Computed values

| formula | theory | remark | result |
|---|---|---|---|
| lone Hf ad-atom on Pt(100) | transition-state theory on PBEsol with r²SCAN+rVV10's prefactor | the same calculation in r2SCAN+rVV10 missed its lab check on barriers | k_hop per path along the easiest direction (T = 25 °C) 1.4e-15 s⁻¹; k_hop per path along the easiest direction (T = 100 °C) 4.1e-10 s⁻¹; k_hop per path along the easiest direction (T = 250 °C) 0.00071 s⁻¹; k_hop per path along the easiest direction (T = 400 °C) 2.1 s⁻¹ |
| isolated Ti adatom on Au(111) under 3% biaxial tensile strain | transition-state theory on r²SCAN+rVV10 | not checked against measurements; the adatom is metastable, as it's lower once it enters or rearranges the surface; functionals disagree on its spin | k_hop per path along the easiest direction (T = 25 °C) 3.3e+10 s⁻¹; k_hop per path along the easiest direction (T = 100 °C) 8.7e+10 s⁻¹ |